r2SCAN+rVV10 predicts that amorphous In72Zn28 oxide (remark: a learned potential made the glass) has a harmonic heat capacity (500 K) of 0.440 J/(g K) and a harmonic heat capacity (600 K) of 0.451 J/(g K).

r2SCAN+rVV10 predicts that glassy silicon-carbon-oxygen-hydrogen (31 at.% Si, 53 at.% C, 10 at.% O and 6 at.% H, mass density 2.655 g cm⁻³) (remark: a learned potential made the glass) has a harmonic heat capacity (100 K) of 0.183 J/(g K), a harmonic heat capacity (150 K) of 0.345 J/(g K), a harmonic heat capacity (200 K) of 0.500 J/(g K), a harmonic heat capacity (250 K) of 0.639 J/(g K), a harmonic heat capacity (300 K) of 0.758 J/(g K) and a harmonic heat capacity (400 K) of 0.945 J/(g K).

r2SCAN+rVV10 gives glassy arsenic-selenium (7 at.% As and 93 at.% Se) (remark: a learned potential made the glass) a harmonic heat capacity (500 K) of 0.312 J/(g K) and a harmonic heat capacity (600 K) of 0.313 J/(g K).

r2SCAN+rVV10 gives non-crystalline SiO2-TiO2 (molar ratio 92:8) (remark: a learned potential made the glass) a harmonic heat capacity (500 K) of 0.952 J/(g K) and a harmonic heat capacity (600 K) of 1.02 J/(g K).

r2SCAN+rVV10 predicts that glassy Si19.5Al16.6O63.9 (remark: a learned potential made the glass) has a harmonic heat capacity (100 K) of 0.253 J/(g K), a harmonic heat capacity (150 K) of 0.412 J/(g K), a harmonic heat capacity (200 K) of 0.549 J/(g K), a harmonic heat capacity (250 K) of 0.664 J/(g K), a harmonic heat capacity (300 K) of 0.758 J/(g K) and a harmonic heat capacity (400 K) of 0.898 J/(g K).

r2SCAN+rVV10 gives amorphous B50Si50 oxide (remark: a learned potential made the glass; the cells have voids) a harmonic heat capacity (100 K) of 0.301 J/(g K), a harmonic heat capacity (150 K) of 0.450 J/(g K), a harmonic heat capacity (200 K) of 0.582 J/(g K), a harmonic heat capacity (250 K) of 0.696 J/(g K), a harmonic heat capacity (300 K) of 0.796 J/(g K) and a harmonic heat capacity (400 K) of 0.956 J/(g K).

r2SCAN+rVV10 predicts that glassy ITZO (Zn:In:Sn = 43:33:24) (remark: a learned potential made the glass) has a harmonic heat capacity (500 K) of 0.466 J/(g K) and a harmonic heat capacity (600 K) of 0.479 J/(g K).

r2SCAN+rVV10 gives amorphous Si90Zr10 oxynitride with 76% N (remark: a learned potential made the glass) a harmonic heat capacity (500 K) of 0.861 J/(g K) and a harmonic heat capacity (600 K) of 0.922 J/(g K).

DFT (r2SCAN) predicts that amorphous nickel-boron (78 at.% Ni and 22 at.% B) (remark: a learned potential made the glass) has a harmonic heat capacity (500 K) of 0.487 J/(g K) and a harmonic heat capacity (600 K) of 0.496 J/(g K).

r2SCAN+rVV10 gives glassy Ge/Al-doped SiO2 (12 cation % Ge and 10 cation % Al) (remark: a learned potential made the glass) a harmonic heat capacity (100 K) of 0.254 J/(g K), a harmonic heat capacity (150 K) of 0.394 J/(g K), a harmonic heat capacity (200 K) of 0.511 J/(g K), a harmonic heat capacity (250 K) of 0.609 J/(g K), a harmonic heat capacity (300 K) of 0.691 J/(g K) and a harmonic heat capacity (400 K) of 0.816 J/(g K).

r2SCAN+rVV10 gives amorphous Zr90Ba10 oxynitride with 40% N (remark: a learned potential made the glass) a harmonic heat capacity (500 K) of 0.483 J/(g K) and a harmonic heat capacity (600 K) of 0.498 J/(g K).

r2SCAN+rVV10 predicts that amorphous Ti88Sc12 oxide (remark: a learned potential made the glass) has a harmonic heat capacity (500 K) of 0.820 J/(g K) and a harmonic heat capacity (600 K) of 0.851 J/(g K).

r2SCAN+rVV10 predicts that amorphous Ge30Sb13As12Te45 (remark: a learned potential made the glass) has a harmonic heat capacity (100 K) of 0.186 J/(g K), a harmonic heat capacity (150 K) of 0.212 J/(g K), a harmonic heat capacity (200 K) of 0.223 J/(g K), a harmonic heat capacity (250 K) of 0.229 J/(g K), a harmonic heat capacity (300 K) of 0.232 J/(g K) and a harmonic heat capacity (400 K) of 0.235 J/(g K).

DFT (r2SCAN) predicts that amorphous cobalt-boron (82 at.% Co and 18 at.% B) (remark: a learned potential made the glass) has a harmonic heat capacity (500 K) of 0.469 J/(g K) and a harmonic heat capacity (600 K) of 0.477 J/(g K).

r2SCAN+rVV10 predicts that amorphous Sb22As19Se59 (remark: a learned potential made the glass) has a harmonic heat capacity (500 K) of 0.280 J/(g K) and a harmonic heat capacity (600 K) of 0.282 J/(g K).

r2SCAN+rVV10 predicts that amorphous C67H33 at 2.654 g/cm³ (remark: a learned potential made the glass; the glass is under strong stress) has a harmonic heat capacity (500 K) of 1.44 J/(g K) and a harmonic heat capacity (600 K) of 1.69 J/(g K).

r2SCAN+rVV10 predicts that amorphous Al55Si26B19 oxide (remark: a learned potential made the glass) has a harmonic heat capacity (100 K) of 0.254 J/(g K), a harmonic heat capacity (150 K) of 0.420 J/(g K), a harmonic heat capacity (200 K) of 0.564 J/(g K), a harmonic heat capacity (250 K) of 0.686 J/(g K), a harmonic heat capacity (300 K) of 0.786 J/(g K) and a harmonic heat capacity (400 K) of 0.934 J/(g K).

r2SCAN+rVV10 gives glassy Hf26.7Mg6.8Al2.5O64 (remark: a learned potential made the glass) a harmonic heat capacity (500 K) of 0.368 J/(g K) and a harmonic heat capacity (600 K) of 0.380 J/(g K).

r2SCAN+rVV10 predicts that amorphous Hf77Ti12Si11 oxide (remark: a learned potential made the glass) has a harmonic heat capacity (500 K) of 0.368 J/(g K) and a harmonic heat capacity (600 K) of 0.382 J/(g K).

DFT (r2SCAN) gives amorphous molybdenum-cobalt (77 at.% Mo and 23 at.% Co) (remark: a learned potential made the glass; some cells are partly ordered) a harmonic heat capacity (100 K) of 0.178 J/(g K), a harmonic heat capacity (150 K) of 0.227 J/(g K), a harmonic heat capacity (200 K) of 0.249 J/(g K), a harmonic heat capacity (250 K) of 0.261 J/(g K), a harmonic heat capacity (300 K) of 0.268 J/(g K) and a harmonic heat capacity (400 K) of 0.275 J/(g K).

r2SCAN+rVV10 gives glassy Si34.8Al2.6O40.7N21.9 (remark: a learned potential made the glass) a harmonic heat capacity (500 K) of 0.968 J/(g K) and a harmonic heat capacity (600 K) of 1.04 J/(g K).

r2SCAN+rVV10 predicts that glassy Ti22.2Nb9.5O68.3 (remark: a learned potential made the glass) has a harmonic heat capacity (500 K) of 0.718 J/(g K) and a harmonic heat capacity (600 K) of 0.746 J/(g K).

r2SCAN+rVV10 gives glassy ITO (In:Sn = 78:22) (remark: a learned potential made the glass) a harmonic heat capacity (500 K) of 0.418 J/(g K) and a harmonic heat capacity (600 K) of 0.430 J/(g K).

r2SCAN+rVV10 gives glassy indium-antimony-tellurium (11 at.% In, 34 at.% Sb and 55 at.% Te) (remark: a learned potential made the glass) a harmonic heat capacity (500 K) of 0.199 J/(g K) and a harmonic heat capacity (600 K) of 0.200 J/(g K).

r2SCAN+rVV10 gives glassy germanium-antimony-selenium (14 at.% Ge, 53 at.% Sb and 33 at.% Se) (remark: a learned potential made the glass) a harmonic heat capacity (100 K) of 0.190 J/(g K), a harmonic heat capacity (150 K) of 0.218 J/(g K), a harmonic heat capacity (200 K) of 0.230 J/(g K), a harmonic heat capacity (250 K) of 0.236 J/(g K), a harmonic heat capacity (300 K) of 0.239 J/(g K) and a harmonic heat capacity (400 K) of 0.243 J/(g K).

r2SCAN+rVV10 predicts that glassy Hf13.4La11.3Al9.1Ta2.5O63.7 (remark: a learned potential made the glass) has a harmonic heat capacity (100 K) of 0.144 J/(g K), a harmonic heat capacity (150 K) of 0.210 J/(g K), a harmonic heat capacity (200 K) of 0.263 J/(g K), a harmonic heat capacity (250 K) of 0.302 J/(g K), a harmonic heat capacity (300 K) of 0.332 J/(g K) and a harmonic heat capacity (400 K) of 0.369 J/(g K).

r2SCAN+rVV10 predicts that glassy Zr15.7Hf8.2Ti5.5Lu4.8O65.9 (remark: a learned potential made the glass) has a harmonic heat capacity (100 K) of 0.150 J/(g K), a harmonic heat capacity (150 K) of 0.231 J/(g K), a harmonic heat capacity (200 K) of 0.294 J/(g K), a harmonic heat capacity (250 K) of 0.341 J/(g K), a harmonic heat capacity (300 K) of 0.375 J/(g K) and a harmonic heat capacity (400 K) of 0.419 J/(g K).

DFT (r2SCAN) predicts that amorphous iron-niobium-silicon (73 at.% Fe, 10 at.% Nb and 17 at.% Si) (remark: a learned potential made the glass) has a harmonic heat capacity (500 K) of 0.439 J/(g K) and a harmonic heat capacity (600 K) of 0.443 J/(g K).

r2SCAN+rVV10 gives glassy Hf20.5Nb11O68.5 (remark: a learned potential made the glass) a harmonic heat capacity (100 K) of 0.133 J/(g K), a harmonic heat capacity (150 K) of 0.200 J/(g K), a harmonic heat capacity (200 K) of 0.253 J/(g K), a harmonic heat capacity (250 K) of 0.293 J/(g K), a harmonic heat capacity (300 K) of 0.323 J/(g K) and a harmonic heat capacity (400 K) of 0.361 J/(g K).

DFT (r2SCAN) predicts that amorphous zirconium-aluminum-boron (50 at.% Zr, 19 at.% Al and 31 at.% B) (remark: a learned potential made the glass) has a harmonic heat capacity (100 K) of 0.202 J/(g K), a harmonic heat capacity (150 K) of 0.279 J/(g K), a harmonic heat capacity (200 K) of 0.329 J/(g K), a harmonic heat capacity (250 K) of 0.362 J/(g K), a harmonic heat capacity (300 K) of 0.385 J/(g K) and a harmonic heat capacity (400 K) of 0.413 J/(g K).

DFT (r2SCAN) gives a-Ni4Pd (remark: a learned potential made the glass) a harmonic heat capacity (100 K) of 0.218 J/(g K), a harmonic heat capacity (150 K) of 0.283 J/(g K), a harmonic heat capacity (200 K) of 0.314 J/(g K), a harmonic heat capacity (250 K) of 0.331 J/(g K), a harmonic heat capacity (300 K) of 0.341 J/(g K) and a harmonic heat capacity (400 K) of 0.351 J/(g K).

DFT (r2SCAN) predicts that amorphous Zr74B17Si9 (remark: a learned potential made the glass) has a harmonic heat capacity (500 K) of 0.333 J/(g K) and a harmonic heat capacity (600 K) of 0.337 J/(g K).